{"compound": "monoclinic AlGa5N6", "space_group": "Cm", "method": "GGA-PBE", "lattice parameter a [Å]": 16.64, "unit-cell edge length b [Å]": 3.203, "unit-cell parameter c [Å]": 5.211, "D_calc [g/cm³]": 5.496, "avg. NN distance rNN [Å]": 1.945, "∠(a, c) of the conventional cell [degrees]": 90.03}
{"compound": "monoclinic ordered MgSe0.75Te0.25", "space_group": "Cm", "system": "-1.5% (001) biaxial strain", "method": "GGA-PBEsol", "strain energy Es [meV atom⁻¹]": 2.341, "⟨σ∥⟩ (tension positive) [GPa]": -0.890}
{"compound": "ZrNbMn", "space_group": "Imma", "system": "-0.8% uniaxial strain along [001]", "method": "PW91", "net magnetization [μ_B/atom]": 0.09}
{"compound": "B2 RuZr", "system": "at p = 4 GPa", "method": "WC", "theoretical Eg [eV]": 0.00}
{"compound": "YGa2InN4", "space_group": "P2/m", "method": "PET-MAD-S 1.6 (machine-learned potential)", "remark": "without LO-TO splitting", "top zone-centre optical mode [cm-1]": 654}
{"compound": "tetragonal FeMnCr4B4", "space_group": "P4/m", "system": "+1.5% strain applied along the [001] axis", "method": "WC", "N(E) within ~0.2 eV of EF [states/eV per atom]": 0.785, "spin polarization P close to the Fermi level [%]": 7.73, "maximum site-projected spin moment [μB]": 1.426}
{"compound": "monoclinic GaIn10Ge", "space_group": "C2", "method": "PET-OMAD-S (machine-learned potential)", "E_f [eV atom⁻¹]": 0.06}
{"compound": "cubic SnPtCdLi", "space_group": "F-43m", "method": "GGA-PBEsol", "E_f [eV atom⁻¹]": -0.50}
{"compound": "orthorhombic V3TiO8", "space_group": "Cmmm", "method": "r²SCAN", "N(E) within ~0.4 eV of EF [states/eV per atom]": 0.446, "spin polarization P close to the Fermi level [%]": 99.81, "maximum site-projected spin moment [μB]": 0.884}
{"compound": "rhombohedral GaInPAs", "space_group": "R3m", "system": "+2.4% (0001) biaxial strain", "method": "PBE+D3(BJ)", "remark": "without LO-TO splitting", "top zone-centre optical mode [cm-1]": 311}
{"compound": "Ga2CdO4 spinel", "method": "GGA-PBE", "remark": "doubtful", "directionally averaged hole effective mass (harmonic mean) [m_0]": 1.404}
{"compound": "trigonal Mn2Ag14O9", "space_group": "P3", "method": "r²SCAN", "net magnetization [μ_B/atom]": 0.00}